Relaxed structures from a DFT study of P on C's site at the Si core of the basal 30° Shockley partial in SiC (P63mc)

They can include metastable forms and reference structures, such as a clean host or a free molecule. Learned potentials proposed many of the starting structures, and made any amorphous part.

The defect in the dipole's cell (C447PSi448, charge +1), relaxed in r2SCAN:
896
Lattice="19.1785 -20.1684 -0.681 18.2296 20.1684 0.7312 0 0 12.3107" pbc="T T T"
Si 11.868 0.267 0.047
Si 20.814 -2.201 0.134
C 15.394 -0.329 0.088
C 17.274 -17.958 0.19
Si 20.84 -17.333 0.195
C 20.892 -15.442 0.248
C 20.896 -5.354 0.243
Si 19.105 -4.728 0.23
C 19.05 -2.834 0.159
C 24.428 -2.808 0.187
Si 15.491 -2.217 0.194
Si 26.204 -2.157 0.2
C 15.56 -15.434 0.285
Si 19.122 -14.809 0.259
C 19.145 -12.913 0.29
C 24.503 -12.927 0.314
Si 15.595 -12.282 0.324
Si 20.93 -12.289 0.291
C 15.597 -10.399 0.324
C 20.934 -10.398 0.302
Si 17.375 -9.768 0.302
Si 22.716 -9.764 0.323
C 17.364 -7.877 0.284
C 22.706 -7.863 0.317
Si 15.586 -7.254 0.299
Si 20.919 -7.245 0.284
C 15.563 -5.372 0.272
Si 13.783 -4.752 0.312
Si 24.47 -4.704 0.279
C 13.742 -2.86 0.276
Si 10.25 -2.315 0.337
C 13.807 -12.893 0.363
C 10.257 -10.395 0.427
C 26.288 -10.405 0.384
Si 12.04 -9.766 0.375
C 12.032 -7.888 0.356
Si 10.253 -7.278 0.418
Si 26.285 -7.217 0.392
C 10.249 -5.409 0.422
C 26.28 -5.304 0.359
Si 28.071 -9.771 0.451
C 28.067 -7.859 0.477
Si 8.479 -4.78 0.496
Si 29.897 -4.71 0.543
C 8.486 -2.904 0.536
C 31.675 -5.355 0.596
C 29.944 -2.812 0.604
Si 8.667 0.25 0.592
C 3.22 -2.844 0.666
Si 4.999 -2.22 0.65
Si 31.765 -2.213 0.688
C 5.075 -0.326 0.748
C 31.9 -0.322 0.834
Si 3.328 0.313 0.777
Si 35.427 0.318 0.836
Si 30.168 0.291 0.907
C 3.428 2.203 0.873
Si 7.052 2.788 0.938
C 8.848 2.116 0.989
C 30.237 2.183 1.022
Si 33.747 2.843 0.96
C 7.091 4.685 0.996
Si 5.306 5.338 0.964
Si 7.113 7.859 1.04
Si 28.467 2.672 1.141
Si 10.697 5.297 1.122
Si 32.036 5.387 1.069
C 10.689 7.211 1.124
P 28.49 4.801 1.159
C 26.675 7.335 1.235
Si 12.471 7.852 1.206
Si 28.487 7.903 1.174
C 12.464 9.752 1.216
Si 24.919 10.41 1.229
C 24.927 12.286 1.224
Si 12.473 12.917 1.248
C 24.993 2.247 1.316
C 12.496 4.684 1.259
C 23.168 4.754 1.324
Si 16.072 5.35 1.328
Si 21.387 5.374 1.344
Si 26.466 5.494 1.256
C 16.05 7.246 1.284
C 21.377 7.265 1.31
Si 17.823 7.877 1.305
Si 23.142 7.902 1.285
C 17.816 9.765 1.293
C 23.146 9.779 1.267
Si 14.248 10.388 1.262
Si 19.593 10.4 1.293
C 14.254 12.288 1.282
C 19.603 12.293 1.3
Si 17.827 12.914 1.308
Si 23.156 12.914 1.27
C 17.853 14.804 1.339
C 23.173 14.794 1.301
Si 16.082 15.435 1.338
Si 21.409 15.433 1.337
Si 25.063 0.341 1.438
C 14.339 2.19 1.423
C 19.703 2.215 1.429
Si 12.523 2.787 1.354
Si 17.913 2.837 1.427
Si 23.212 2.863 1.372
C 17.86 4.726 1.359
C 16.134 17.331 1.399
Si 17.925 17.962 1.416
C 23.336 -0.302 1.527
Si 19.803 0.32 1.535
C 18.006 19.858 1.494
C 18.057 -0.321 1.575
Si 14.451 0.3 1.601
C 19.935 -17.96 1.719
Si 18.174 -17.33 1.738
C 16.393 -2.844 1.733
C 21.727 -2.825 1.696
Si 18.149 -2.21 1.687
Si 23.496 -2.189 1.691
C 12.662 -0.35 1.694
C 18.223 -15.44 1.792
Si 16.461 -14.804 1.824
Si 21.798 -14.815 1.797
C 21.821 -12.916 1.828
Si 18.259 -12.288 1.834
C 18.263 -10.4 1.84
Si 20.043 -9.767 1.838
C 14.697 -7.874 1.846
C 20.032 -7.872 1.825
Si 18.25 -7.251 1.817
C 18.225 -5.364 1.781
C 23.58 -5.339 1.82
Si 16.442 -4.736 1.793
Si 21.78 -4.721 1.776
C 27.205 -2.731 1.818
Si 12.828 -2.231 1.808
C 16.476 -12.911 1.854
Si 23.609 -12.294 1.85
Si 12.947 -12.248 1.919
C 12.935 -10.382 1.907
C 23.611 -10.397 1.869
Si 14.711 -9.76 1.867
Si 25.395 -9.763 1.914
C 25.388 -7.851 1.92
Si 12.915 -7.26 1.883
Si 23.597 -7.235 1.861
C 12.894 -5.376 1.867
Si 11.114 -4.753 1.944
Si 27.19 -4.666 1.904
Si 9.361 -9.765 1.977
C 9.362 -7.894 1.961
Si 7.587 -7.27 2.023
Si 28.966 -7.23 2.034
C 7.598 -5.397 2.046
C 11.067 -2.829 1.951
C 28.976 -5.324 2.052
Si 5.838 -4.746 2.106
Si 7.665 -2.256 2.117
Si 29.053 -2.183 2.146
Si 32.584 -4.731 2.161
C 5.876 -2.854 2.164
C 32.637 -2.834 2.23
Si 2.349 -2.208 2.216
C 7.827 -0.365 2.195
Si 34.436 -2.207 2.266
C 2.422 -0.314 2.293
Si 0.671 0.318 2.316
Si 6.027 0.289 2.277
C 34.527 -0.309 2.365
Si 32.772 0.32 2.401
Si 27.624 0.497 2.371
C 6.127 2.175 2.445
Si 4.347 2.82 2.429
C 29.276 -0.313 2.454
C 32.852 2.216 2.494
C 4.397 4.713 2.487
Si 9.781 2.728 2.62
Si 31.103 2.848 2.573
C 9.791 4.646 2.626
C 31.173 4.748 2.637
Si 8.002 5.309 2.559
C 8.008 7.221 2.585
C 27.599 2.317 2.744
C 29.393 7.337 2.73
Si 9.793 7.848 2.653
C 9.787 9.754 2.68
Si 11.569 10.389 2.746
Si 25.834 2.902 2.832
C 25.776 4.785 2.832
Si 13.393 5.329 2.8
C 13.374 7.23 2.76
C 24.032 7.284 2.826
Si 15.151 7.865 2.811
Si 20.486 7.887 2.848
Si 25.798 7.931 2.793
C 15.143 9.758 2.807
C 20.483 9.771 2.83
C 25.809 9.793 2.764
Si 16.924 10.394 2.829
Si 22.257 10.407 2.811
C 11.57 12.297 2.772
C 16.932 12.29 2.842
C 22.267 12.293 2.812
Si 15.153 12.912 2.831
Si 20.493 12.917 2.84
C 11.607 2.136 2.896
C 22.352 2.228 2.931
C 15.188 4.714 2.868
C 20.519 4.736 2.896
Si 18.736 5.361 2.891
Si 24.006 5.398 2.868
Si 29.49 5.495 2.899
C 18.716 7.255 2.851
C 15.18 14.804 2.862
C 20.517 14.802 2.87
Si 18.749 15.435 2.888
C 18.796 17.329 2.945
C 26.039 -0.27 2.991
Si 22.44 0.331 3.048
C 17.035 2.206 2.976
Si 15.236 2.824 2.95
Si 20.569 2.847 2.954
C 15.403 -0.333 3.132
C 20.696 -0.313 3.094
Si 17.148 0.311 3.089
C 19.048 -2.834 3.24
Si 20.811 -2.201 3.215
C 17.277 -17.959 3.268
Si 20.841 -17.333 3.271
C 20.894 -15.443 3.326
Si 19.123 -14.809 3.337
C 15.564 -5.373 3.347
C 20.895 -5.355 3.322
Si 19.104 -4.729 3.309
C 13.742 -2.865 3.333
C 24.442 -2.796 3.263
Si 15.491 -2.22 3.259
Si 26.229 -2.139 3.283
Si 11.791 0.257 3.295
C 15.58 -15.437 3.37
C 13.817 -12.901 3.444
C 19.145 -12.913 3.368
C 24.501 -12.924 3.391
Si 15.598 -12.282 3.402
Si 20.93 -12.289 3.368
C 15.597 -10.4 3.4
C 20.934 -10.398 3.38
Si 17.375 -9.769 3.379
Si 22.716 -9.765 3.402
C 12.034 -7.886 3.434
C 17.364 -7.877 3.361
C 22.706 -7.864 3.396
Si 15.586 -7.256 3.377
Si 20.919 -7.245 3.363
C 26.281 -5.304 3.435
Si 13.784 -4.754 3.384
Si 24.476 -4.698 3.356
C 10.254 -10.373 3.511
C 26.288 -10.405 3.462
Si 12.039 -9.763 3.454
Si 28.071 -9.771 3.529
Si 10.252 -7.28 3.486
Si 26.285 -7.217 3.469
C 10.248 -5.412 3.492
C 28.067 -7.859 3.554
Si 8.476 -4.786 3.585
Si 29.895 -4.71 3.627
C 8.474 -2.914 3.646
Si 10.229 -2.313 3.598
C 31.673 -5.356 3.676
C 3.221 -2.843 3.737
C 29.938 -2.812 3.696
Si 5 -2.219 3.719
Si 31.751 -2.196 3.774
C 5.084 -0.325 3.792
Si 3.332 0.312 3.834
Si 8.594 0.264 3.841
C 31.863 -0.297 3.93
Si 35.43 0.318 3.915
C 3.431 2.202 3.948
Si 30.106 0.341 4.005
Si 7.038 2.803 4.023
Si 33.752 2.842 4.039
Si 5.303 5.343 4.042
C 8.813 2.14 4.086
C 30.206 2.237 4.109
C 7.084 4.695 4.075
Si 7.112 7.859 4.118
C 10.218 -0.504 4.16
Si 28.477 2.915 4.243
Si 10.699 5.297 4.197
Si 32.065 5.376 4.166
C 10.69 7.211 4.2
C 12.501 4.689 4.33
C 28.482 4.799 4.293
Si 26.702 5.427 4.332
C 26.708 7.304 4.31
Si 12.472 7.851 4.283
Si 28.482 7.936 4.269
C 12.464 9.752 4.294
C 23.146 9.781 4.345
Si 14.248 10.388 4.339
Si 24.919 10.412 4.31
C 24.927 12.289 4.302
Si 12.473 12.918 4.326
Si 23.156 12.914 4.346
C 24.99 2.256 4.395
Si 12.536 2.797 4.426
C 17.859 4.725 4.438
C 23.158 4.751 4.414
Si 16.07 5.348 4.406
Si 21.385 5.374 4.427
C 16.049 7.245 4.362
C 21.377 7.266 4.389
Si 17.823 7.876 4.383
Si 23.142 7.903 4.367
C 17.816 9.765 4.371
Si 19.593 10.4 4.371
C 14.253 12.289 4.36
C 19.603 12.293 4.378
Si 17.827 12.915 4.386
C 17.854 14.804 4.418
C 23.174 14.795 4.374
Si 16.083 15.435 4.417
Si 21.409 15.433 4.412
Si 25.105 0.36 4.503
C 14.356 2.192 4.495
C 19.7 2.214 4.508
Si 17.91 2.835 4.506
Si 23.212 2.862 4.452
C 16.135 17.331 4.478
Si 17.926 17.962 4.495
C 23.358 -0.293 4.588
Si 19.793 0.319 4.615
C 18.007 19.857 4.574
C 18.039 -0.32 4.656
Si 14.536 0.299 4.663
C 19.939 -17.961 4.797
Si 18.176 -17.331 4.816
C 16.382 -2.841 4.812
C 21.731 -2.822 4.771
Si 18.141 -2.209 4.765
Si 23.501 -2.18 4.764
C 12.847 -0.365 4.751
C 18.229 -15.441 4.873
Si 16.468 -14.804 4.906
Si 21.796 -14.811 4.875
C 16.478 -12.911 4.933
C 21.82 -12.914 4.906
Si 18.26 -12.287 4.912
Si 23.609 -12.294 4.929
C 18.263 -10.4 4.917
C 23.611 -10.397 4.947
Si 14.712 -9.772 4.944
Si 20.042 -9.767 4.916
C 14.706 -7.89 4.924
C 20.03 -7.872 4.903
Si 18.248 -7.251 4.895
Si 23.598 -7.234 4.938
C 12.928 -5.415 4.945
C 18.222 -5.363 4.859
C 23.581 -5.338 4.895
Si 16.437 -4.735 4.872
Si 21.783 -4.719 4.853
C 27.196 -2.736 4.898
Si 12.874 -2.258 4.881
Si 12.931 -12.267 4.993
C 12.93 -10.392 4.984
Si 25.395 -9.762 4.992
C 9.363 -7.882 5.042
C 25.388 -7.849 4.998
Si 12.932 -7.28 4.961
Si 11.155 -4.833 5.018
Si 27.188 -4.665 4.983
C 11.168 -3.005 5.02
Si 9.361 -9.757 5.057
Si 7.586 -7.269 5.103
Si 28.965 -7.231 5.112
C 7.589 -5.4 5.126
C 28.973 -5.326 5.131
Si 5.827 -4.752 5.184
Si 32.584 -4.728 5.237
C 5.844 -2.867 5.243
Si 7.602 -2.248 5.199
Si 29.022 -2.156 5.223
C 32.638 -2.831 5.303
Si 2.356 -2.208 5.293
Si 34.437 -2.204 5.342
C 7.616 -0.356 5.295
C 2.441 -0.313 5.37
C 34.53 -0.308 5.439
Si 0.68 0.316 5.393
Si 5.93 0.305 5.368
C 29.16 -0.266 5.514
Si 32.778 0.327 5.469
C 6.103 2.189 5.525
Si 4.337 2.832 5.51
C 32.853 2.22 5.571
Si 31.104 2.862 5.641
C 4.392 4.721 5.565
Si 8.004 5.31 5.636
Si 9.8 2.741 5.687
C 9.797 4.653 5.702
C 31.135 4.755 5.693
C 8.008 7.221 5.663
Si 9.793 7.847 5.731
C 27.586 2.369 5.783
Si 29.377 5.425 5.796
C 13.372 7.228 5.839
C 29.379 7.301 5.783
C 9.787 9.754 5.757
C 25.813 9.785 5.838
Si 11.569 10.39 5.823
C 10.244 -0.513 5.899
Si 25.831 2.926 5.902
C 15.186 4.713 5.948
C 25.815 4.798 5.881
Si 13.39 5.326 5.88
Si 24.039 5.402 5.927
C 18.716 7.255 5.929
C 24.038 7.286 5.9
Si 15.15 7.865 5.889
Si 20.486 7.887 5.926
Si 25.811 7.912 5.859
C 15.142 9.758 5.885
C 20.483 9.772 5.908
Si 16.923 10.394 5.907
Si 22.257 10.407 5.889
C 11.569 12.297 5.85
C 16.931 12.29 5.92
C 22.267 12.295 5.889
Si 15.153 12.913 5.908
Si 20.494 12.917 5.917
C 15.18 14.805 5.94
C 20.518 14.804 5.948
C 25.946 -0.288 6.048
C 11.637 2.155 5.956
C 22.354 2.227 6.01
Si 15.232 2.823 6.031
Si 20.57 2.846 6.031
C 20.517 4.735 5.975
Si 18.736 5.361 5.97
Si 18.751 15.436 5.966
C 18.8 17.331 6.023
Si 22.452 0.331 6.116
Si 27.588 0.547 6.142
C 17.032 2.206 6.057
C 15.394 -0.329 6.243
C 20.704 -0.313 6.167
Si 11.868 0.267 6.202
Si 17.143 0.312 6.187
C 17.275 -17.958 6.345
C 19.05 -2.834 6.315
C 24.43 -2.803 6.342
Si 15.49 -2.217 6.349
Si 20.815 -2.201 6.29
Si 20.841 -17.333 6.35
C 15.563 -15.434 6.439
C 20.896 -15.442 6.404
Si 19.127 -14.808 6.415
C 19.147 -12.913 6.446
Si 20.931 -12.289 6.447
C 17.363 -7.878 6.44
Si 20.919 -7.245 6.44
C 15.562 -5.373 6.427
C 20.896 -5.354 6.398
Si 19.105 -4.729 6.385
Si 24.472 -4.7 6.435
C 13.742 -2.86 6.431
Si 26.206 -2.144 6.354
C 13.812 -12.901 6.518
C 24.503 -12.927 6.469
Si 15.594 -12.284 6.479
C 15.595 -10.401 6.48
C 20.935 -10.398 6.458
C 26.288 -10.405 6.54
Si 12.038 -9.767 6.531
Si 17.374 -9.769 6.457
Si 22.716 -9.763 6.479
C 12.033 -7.888 6.512
C 22.706 -7.862 6.473
Si 15.584 -7.257 6.454
Si 26.285 -7.216 6.548
C 26.28 -5.302 6.515
Si 13.782 -4.752 6.467
Si 10.25 -2.315 6.493
C 10.255 -10.383 6.583
Si 28.071 -9.771 6.606
C 28.066 -7.858 6.633
Si 10.253 -7.276 6.573
C 10.25 -5.408 6.577
Si 8.479 -4.779 6.651
Si 29.896 -4.704 6.699
C 8.487 -2.903 6.691
Si 8.668 0.25 6.747
C 31.673 -5.353 6.752
C 3.221 -2.844 6.821
C 29.94 -2.804 6.758
Si 4.999 -2.219 6.806
Si 31.755 -2.196 6.844
C 5.075 -0.326 6.904
Si 3.328 0.313 6.932
C 31.881 -0.299 6.99
Si 35.426 0.319 6.991
C 3.429 2.203 7.028
Si 30.144 0.339 7.063
C 8.848 2.116 7.145
Si 7.052 2.788 7.093
Si 33.748 2.844 7.115
Si 5.306 5.338 7.12
C 30.203 2.242 7.178
C 7.091 4.685 7.151
Si 32.033 5.378 7.222
Si 7.113 7.859 7.196
Si 28.479 2.967 7.296
C 28.485 4.824 7.317
Si 10.697 5.297 7.278
C 10.689 7.211 7.279
Si 28.485 7.916 7.328
C 12.496 4.684 7.414
Si 26.703 5.424 7.398
C 16.049 7.246 7.439
C 26.707 7.301 7.388
Si 12.471 7.852 7.361
Si 23.146 7.901 7.441
C 12.464 9.752 7.371
C 17.815 9.766 7.448
C 23.146 9.779 7.422
Si 14.247 10.388 7.417
Si 19.592 10.401 7.448
Si 24.921 10.406 7.384
C 14.253 12.29 7.437
C 24.927 12.285 7.379
Si 12.472 12.919 7.403
Si 23.156 12.913 7.426
C 24.993 2.252 7.472
Si 12.523 2.787 7.51
Si 23.215 2.863 7.528
C 17.857 4.726 7.514
C 23.174 4.752 7.479
Si 16.07 5.35 7.483
Si 21.393 5.373 7.499
C 21.379 7.265 7.466
Si 17.822 7.877 7.46
C 19.602 12.293 7.455
Si 17.826 12.915 7.464
C 17.853 14.805 7.495
C 23.174 14.794 7.456
Si 16.082 15.436 7.494
Si 21.409 15.433 7.492
Si 25.069 0.349 7.594
C 14.339 2.19 7.578
C 19.701 2.214 7.584
Si 17.912 2.837 7.583
C 16.134 17.333 7.555
Si 17.925 17.963 7.572
C 18.005 19.858 7.65
C 18.057 -0.322 7.731
C 23.34 -0.3 7.683
Si 19.803 0.319 7.691
Si 18.148 -2.21 7.842
Si 23.499 -2.186 7.846
C 12.662 -0.35 7.85
Si 14.451 0.3 7.756
C 19.936 -17.96 7.874
Si 18.175 -17.33 7.892
C 18.228 -15.44 7.946
C 18.225 -5.364 7.936
Si 16.442 -4.737 7.948
Si 21.781 -4.72 7.931
C 16.393 -2.845 7.888
C 21.728 -2.824 7.851
Si 16.466 -14.804 7.973
Si 21.799 -14.815 7.953
C 16.479 -12.912 8.008
C 21.822 -12.916 7.984
Si 18.26 -12.287 7.989
Si 23.61 -12.294 8.006
C 18.263 -10.4 7.994
C 23.611 -10.397 8.024
Si 14.707 -9.766 8.021
Si 20.043 -9.767 7.993
C 14.695 -7.877 8.002
C 20.031 -7.871 7.98
Si 12.915 -7.259 8.038
Si 18.25 -7.251 7.972
Si 23.598 -7.233 8.017
C 12.895 -5.376 8.022
C 23.581 -5.336 7.976
C 27.206 -2.724 7.972
Si 12.828 -2.231 7.963
Si 12.931 -12.267 8.065
C 12.93 -10.393 8.061
Si 9.36 -9.761 8.127
Si 25.395 -9.762 8.069
C 9.36 -7.89 8.116
C 25.388 -7.85 8.076
Si 11.114 -4.753 8.099
Si 27.191 -4.66 8.059
C 11.067 -2.829 8.107
Si 7.587 -7.268 8.177
Si 28.966 -7.229 8.189
C 7.597 -5.395 8.2
C 28.975 -5.321 8.206
Si 5.837 -4.746 8.261
Si 32.582 -4.727 8.314
C 5.876 -2.854 8.319
Si 7.665 -2.256 8.273
Si 29.052 -2.167 8.298
C 32.634 -2.827 8.381
Si 2.349 -2.208 8.371
Si 34.435 -2.204 8.42
C 7.827 -0.365 8.351
C 2.422 -0.314 8.448
Si 6.027 0.288 8.432
C 34.524 -0.307 8.519
Si 0.672 0.318 8.47
Si 27.634 0.544 8.502
C 29.274 -0.296 8.608
Si 32.767 0.325 8.554
C 6.127 2.175 8.6
C 32.85 2.218 8.648
Si 4.347 2.82 8.585
C 4.398 4.713 8.643
Si 31.1 2.859 8.715
Si 8.002 5.309 8.715
C 8.008 7.221 8.74
Si 9.781 2.728 8.775
C 9.791 4.646 8.781
C 31.134 4.752 8.763
Si 29.376 5.424 8.815
Si 9.793 7.848 8.808
C 9.787 9.754 8.835
C 27.616 2.367 8.853
C 13.373 7.231 8.916
C 29.379 7.301 8.853
Si 25.811 7.911 8.931
C 25.813 9.783 8.914
Si 11.569 10.39 8.901
C 11.569 12.298 8.927
Si 25.846 2.916 8.979
C 15.187 4.714 9.023
C 20.515 4.735 9.046
C 25.821 4.792 8.955
Si 13.392 5.329 8.955
Si 18.734 5.361 9.044
Si 24.042 5.399 8.998
C 18.716 7.255 9.005
C 24.039 7.284 8.977
Si 15.151 7.866 8.966
Si 20.485 7.887 9.001
C 15.143 9.758 8.962
C 20.482 9.772 8.985
Si 16.923 10.394 8.984
Si 22.256 10.407 8.965
C 16.931 12.291 8.998
C 22.266 12.293 8.967
Si 15.152 12.913 8.986
Si 20.493 12.917 8.995
C 15.179 14.806 9.017
C 20.517 14.802 9.026
Si 18.749 15.436 9.043
C 26.054 -0.25 9.148
C 11.607 2.136 9.052
C 17.035 2.206 9.131
C 22.349 2.227 9.084
Si 15.236 2.824 9.106
Si 20.568 2.846 9.107
C 18.797 17.329 9.1
C 20.697 -0.313 9.249
Si 17.147 0.311 9.244
Si 22.441 0.332 9.202
C 15.402 -0.333 9.287
C 17.277 -17.959 9.422
Si 20.841 -17.333 9.426
C 19.049 -2.834 9.395
C 24.447 -2.79 9.418
Si 15.491 -2.221 9.414
Si 20.812 -2.201 9.369
Si 26.235 -2.125 9.437
C 15.578 -15.437 9.508
C 20.893 -15.443 9.481
Si 19.122 -14.809 9.491
C 19.145 -12.913 9.523
C 24.501 -12.924 9.547
Si 20.93 -12.289 9.524
C 20.934 -10.398 9.535
Si 17.375 -9.768 9.533
C 17.364 -7.877 9.516
Si 15.586 -7.256 9.53
Si 20.919 -7.245 9.518
C 15.564 -5.373 9.501
C 20.895 -5.354 9.477
Si 13.784 -4.754 9.539
Si 19.104 -4.729 9.464
Si 24.478 -4.694 9.511
C 13.742 -2.865 9.488
Si 11.791 0.257 9.451
C 13.817 -12.9 9.592
Si 15.598 -12.282 9.553
C 15.597 -10.4 9.554
C 26.288 -10.405 9.617
Si 12.04 -9.762 9.604
Si 22.716 -9.765 9.557
C 12.034 -7.885 9.588
C 22.706 -7.864 9.551
Si 10.253 -7.28 9.641
Si 26.285 -7.216 9.624
C 10.248 -5.412 9.648
C 26.282 -5.303 9.59
C 10.255 -10.372 9.656
Si 28.071 -9.771 9.684
C 28.067 -7.858 9.709
Si 8.476 -4.786 9.74
C 31.673 -5.355 9.829
Si 29.895 -4.708 9.78
C 8.474 -2.914 9.802
C 29.938 -2.81 9.846
Si 10.229 -2.313 9.753
C 3.221 -2.843 9.893
Si 5 -2.219 9.875
Si 31.752 -2.195 9.928
C 5.084 -0.326 9.947
Si 3.332 0.312 9.989
Si 8.594 0.264 9.997
C 31.864 -0.298 10.086
Si 35.43 0.318 10.068
C 3.431 2.202 10.103
Si 30.108 0.34 10.155
C 8.813 2.14 10.241
Si 7.038 2.803 10.178
Si 33.751 2.841 10.189
C 7.084 4.695 10.231
Si 5.303 5.343 10.198
C 10.218 -0.505 10.316
C 30.207 2.235 10.259
C 28.485 4.802 10.349
Si 32.063 5.377 10.277
Si 7.112 7.859 10.274
Si 28.48 2.918 10.366
Si 10.699 5.297 10.352
C 10.69 7.211 10.356
Si 12.472 7.851 10.439
Si 28.483 7.936 10.387
C 12.464 9.752 10.449
C 24.988 2.259 10.542
C 12.501 4.689 10.485
C 23.156 4.751 10.542
Si 26.704 5.429 10.467
C 16.049 7.245 10.517
C 21.376 7.266 10.541
C 26.71 7.305 10.468
Si 17.822 7.876 10.537
Si 23.142 7.903 10.513
C 17.816 9.765 10.526
C 23.146 9.78 10.498
Si 14.248 10.388 10.495
Si 19.593 10.4 10.526
Si 24.92 10.411 10.456
C 14.253 12.289 10.515
C 19.603 12.293 10.533
C 24.927 12.289 10.454
Si 12.472 12.918 10.481
Si 17.827 12.915 10.542
Si 23.156 12.914 10.501
C 23.174 14.795 10.529
Si 12.536 2.797 10.581
Si 23.21 2.862 10.598
C 17.859 4.725 10.592
Si 16.07 5.348 10.561
Si 21.384 5.374 10.57
C 17.854 14.804 10.573
Si 16.083 15.435 10.571
Si 21.409 15.433 10.568
C 16.135 17.331 10.631
Si 17.926 17.962 10.649
C 23.36 -0.292 10.744
Si 25.106 0.364 10.652
C 14.356 2.192 10.65
C 19.7 2.214 10.662
Si 17.91 2.835 10.661
C 18.007 19.857 10.728
C 18.039 -0.32 10.811
Si 14.536 0.299 10.818
Si 19.793 0.319 10.77
C 21.732 -2.822 10.926
Si 18.141 -2.209 10.92
Si 23.503 -2.18 10.918
C 12.847 -0.365 10.906
C 19.938 -17.961 10.952
Si 18.175 -17.331 10.971
C 18.223 -15.44 11.026
Si 21.795 -14.811 11.031
Si 18.248 -7.251 11.049
C 18.222 -5.363 11.014
C 23.582 -5.338 11.049
Si 16.437 -4.735 11.026
Si 21.783 -4.719 11.008
C 16.382 -2.841 10.967
Si 12.874 -2.258 11.037
Si 16.46 -14.804 11.055
C 16.475 -12.911 11.087
C 21.82 -12.914 11.061
Si 18.259 -12.288 11.067
Si 23.609 -12.294 11.084
Si 12.948 -12.245 11.138
C 12.936 -10.38 11.137
C 18.262 -10.4 11.072
C 23.611 -10.397 11.102
Si 14.717 -9.765 11.099
Si 20.042 -9.767 11.071
Si 25.395 -9.762 11.147
C 14.709 -7.887 11.08
C 20.03 -7.872 11.058
Si 12.932 -7.28 11.116
Si 23.598 -7.234 11.092
C 12.928 -5.415 11.1
Si 27.188 -4.667 11.137
C 27.198 -2.738 11.054
Si 9.363 -9.762 11.207
C 9.365 -7.886 11.197
C 25.388 -7.85 11.153
Si 11.154 -4.833 11.173
C 11.168 -3.005 11.176
Si 7.586 -7.271 11.256
Si 28.965 -7.231 11.267
C 7.59 -5.402 11.281
C 28.974 -5.326 11.284
Si 5.828 -4.752 11.339
Si 32.585 -4.732 11.39
C 5.844 -2.868 11.398
Si 2.356 -2.208 11.448
Si 7.602 -2.248 11.354
Si 29.026 -2.168 11.375
C 32.641 -2.836 11.455
Si 34.439 -2.207 11.496
C 7.615 -0.356 11.451
C 2.441 -0.313 11.525
Si 0.679 0.316 11.548
Si 5.93 0.305 11.524
C 34.534 -0.31 11.593
Si 32.784 0.32 11.623
C 29.171 -0.282 11.668
C 6.103 2.189 11.68
C 32.856 2.215 11.726
Si 4.336 2.832 11.665
C 4.391 4.721 11.721
Si 29.496 5.5 11.711
Si 9.8 2.741 11.842
Si 31.107 2.847 11.783
C 31.178 4.747 11.819
Si 8.004 5.31 11.792
C 8.009 7.222 11.818
C 27.569 2.327 11.891
C 9.797 4.653 11.858
C 29.396 7.338 11.906
Si 9.793 7.848 11.886
C 9.787 9.754 11.913
C 25.772 4.795 12.009
Si 13.39 5.326 12.036
C 13.372 7.228 11.995
Si 15.151 7.865 12.044
Si 25.798 7.93 11.998
C 15.143 9.758 12.04
C 25.81 9.794 11.988
Si 11.569 10.389 11.979
Si 22.258 10.407 12.042
C 11.57 12.297 12.005
C 22.268 12.294 12.044
C 10.244 -0.513 12.055
C 11.637 2.155 12.111
Si 25.82 2.917 12.052
C 15.186 4.713 12.104
C 20.519 4.736 12.125
Si 18.737 5.361 12.123
Si 24.003 5.402 12.058
C 18.717 7.255 12.083
C 24.031 7.287 12.051
Si 20.486 7.887 12.079
C 20.484 9.772 12.063
Si 16.923 10.393 12.062
C 16.932 12.289 12.075
Si 15.153 12.912 12.063
Si 20.494 12.917 12.072
C 15.181 14.803 12.094
C 20.518 14.803 12.103
Si 18.751 15.436 12.121
C 25.94 -0.302 12.208
C 17.033 2.206 12.213
C 22.355 2.229 12.162
Si 15.232 2.823 12.186
Si 20.57 2.846 12.185
C 18.8 17.331 12.178
C 20.704 -0.312 12.321
Si 17.143 0.312 12.342
Si 22.451 0.332 12.269
Si 27.586 0.507 12.27
